Simulation summary

compound, symmetry, system, theory, calculated band gap [eV]
ordered ZnS0.5Se0.5, P3m1, -0.5% biaxial strain in the (0001) plane, revPBE+D3(BJ), 1.7
Sr2PdSe3, Immm, -, HSE03, 0.0